With PET-MAD-S 1.6 (machine-learned potential), we obtain for the (11-20) surface of CdHgSTe (P3m1) (6.6 Å film) a surface energy per unit area of 0.19 J/m^2. With PET-MAD-S 1.6+D3(BJ) (machine-learned potential), we obtain for the (010) surface plane of Ga<sub>3</sub>P<sub>2</sub>As (Imm2, orthorhombic) (slab thickness = 5.8 Å) a surface energy per unit area of 1.06 J/m^2. With PET-MAD-S 1.6 (machine-learned potential), we obtain for the (100) surface plane of GeSiO<sub>4</sub> (P2<sub>1</sub>, monoclinic) (slab thickness = 8.8 Å) a surface energy per unit area of 1.36 J/m^2. With PET-OMat-S (machine-learned potential), we obtain for the (001) surface plane of NbTa<sub>2</sub>Si<sub>6</sub> (C222, orthorhombic) (slab thickness = 19.8 Å) a surface energy per unit area of 2.01 J/m^2. With PET-OMAD-S (machine-learned potential), we obtain for the (010) surface plane of Al<sub>3</sub>GaPAs<sub>3</sub> (Cm, monoclinic) (slab thickness = 4.0 Å) a surface energy per unit area of 0.68 J/m^2. With DFT-PBE, we obtain for the (100) surface of CeFeSi (P4/nmm) (6.1 Å film) a surface energy per unit area of 1.41 J/m^2. With MACE-MPA-0 (machine-learned potential), we obtain for the (101) surface plane of In<sub>2</sub>Zn (I4/mcm, tetragonal) (slab thickness = 10.5 Å) a surface energy per unit area of 0.43 J/m^2. With DFT-PBE, we obtain for the (100) surface plane of NiLaBN (P4/nmm, tetragonal) (slab thickness = 3.7 Å) (remark: doubtful: it includes the strain energy of another functional's geometry) a surface energy per unit area of 1.43 J/m^2.